{"compound": "GeCrTe3", "system": "sheet, +3.2% biaxial strain in its plane", "method": "rSCAN", "electron affinity [eV]": 4.63}
{"compound": "barium manganite (BaMnO₃)", "space_group": "P6₃mc", "system": "FM ordering", "method": "PBE", "net moment [μB per atom]": 0.60}
{"compound": "La₂ScAlO₆", "space_group": "P4/mmm", "system": "at p = 3 GPa", "method": "PBE", "volume [Å³ per atom]": 12.2}
{"compound": "Si4Ge3C", "space_group": "P-43m", "system": "-1% uniaxial strain along [111]", "method": "MS2", "density of states at the Fermi level [states/eV per atom]": 0.029}
{"compound": "Mg₅Se₄Te", "space_group": "I4̄m2", "method": "r2SCAN", "energy of formation [eV per atom]": -1.38}
{"compound": "stannite Cu2HgSiTe4", "space_group": "I-42m", "system": "+1.5% uniaxial strain along [110]", "method": "r2SCAN", "lattice constant a [Å]": 6.200, "lattice constant c [Å]": 11.73, "density [g/cm³]": 6.380, "mean distance to the nearest neighbour [Å]": 2.599, "shortest distance from Cu to its first shell of neighbours [Å]": 2.574, "longest distance from Cu to its first shell of neighbours [Å]": 2.581, "measured": "unstrained Cu2HgSiTe4 (stannite, I-42m): density 6.551 g/cm³ (300 K, X-ray); unstrained Cu2HgSiTe4 (tetragonal, I-42m): a = 6.095 Å"}
{"compound": "CdSiAs2", "space_group": "Aem2", "method": "PET-OMAD-S (machine-learned potential)", "volume [Å³ per atom]": 24.0}
{"compound": "WSnSi", "space_group": "Cm", "method": "WC", "density of states within about 0.4 eV of the Fermi level [states/eV per atom]": 0.259}
{"compound": "NiFePBr", "system": "sheet, uniaxial strain ε_yy = -0.8%, y in-plane and ⊥ shortest lattice vector", "method": "PBEsol", "lowest optical phonon at the zone centre (negative if imaginary) [cm⁻¹]": 84.33}
{"compound": "HfTaGeO₆", "space_group": "Imm2", "system": "at p = 10 GPa", "method": "r2SCAN", "longest distance from O to its first shell of neighbours [Å]": 2.530, "change in volume [%]": -3.885}
{"compound": "Al2SiO5", "space_group": "Cmcm", "method": "PBE", "density [g/cm³]": 3.506, "mean distance to the nearest neighbour [Å]": 1.801, "lattice constant a [Å]": 3.586, "lattice constant b [Å]": 9.311, "lattice constant c [Å]": 9.194, "shortest distance from Al to another atom [Å]": 1.834, "measured": "Al2SiO5 (andalusite, Pnnm): density 3.2 g/cm³ (approximate)"}
{"compound": "rocksalt silver chloride", "space_group": "Fm3̄m", "method": "PET-OMAD-S (machine-learned potential)", "shear modulus (Hill average) [GPa]": 7.98, "Young's modulus (Hill average) [GPa]": 22.80, "elastic constant C11 [GPa]": 75.25, "elastic constant C12 [GPa]": 42.50, "elastic constant C44 [GPa]": 4.71, "Poisson's ratio (Hill average)": 0.429, "measured": "shear modulus 8.1 GPa (rocksalt), Young's modulus 20 GPa, C11 60.1 GPa (single crystal, 293 K, ultrasonic), C12 36.2 GPa (NaCl type, single crystal, 298 K), C44 6.25 GPa (NaCl structure, single crystal, 298 K), Poisson's ratio 0.413 (rock salt, 300 K, Hill average of single-crystal constants, ultrasonic pulse)"}